Calculated properties

HSEsol run on YOCl (R-3m) finished: theoretical band gap E_g = 5.78 eV
DFT (r2SCAN) run on RbK2PrV2O8 (P-3m1) finished: enthalpy of formation = -2.76 eV atom⁻¹
DFT (r2SCAN) run on FeCo2Pt (P4/mmm) finished: maximum magnetic moment on an individual atom = 3.18 Bohr magnetons, volume magnetization μ_0M = 1.70 T, magnitude of the spin polarization at the Fermi level = 62 %, energy of the lowest non-ferromagnetic order relative to the ferromagnetic state = 144 meV per magnetic atom
r2SCAN+rVV10 run on Y8HfN8F2 (R-3m, rhombohedral) finished: enthalpy of formation = -2.35 eV atom⁻¹
DFT (r2SCAN) run on molybdic oxide (Pc, monoclinic) finished: net magnetization = 0.00 μ_B/atom
hybrid DFT (HSE06) run on ScHf4TaO12 (P21212, orthorhombic) finished: theoretical band gap E_g = 5.78 eV
DFT (r2SCAN) run on MgAl2Te4 (P-3m1, trigonal) finished: density = 4.37 g cm⁻³, formation energy ΔE_cp relative to the most competing phases = 37 meV/atom, crystal binding energy relative to isolated atoms = 3.25 eV atom⁻¹
DFT (r2SCAN) run on LaFeGe2 (P-1, triclinic) finished: maximum magnetic moment on an individual atom = 2.41 Bohr magnetons, volume magnetization μ_0M = 0.00 T, magnitude of the spin polarization at the Fermi level = 0.00 %, energy of the lowest non-ferromagnetic order relative to the ferromagnetic state = -77 meV per magnetic atom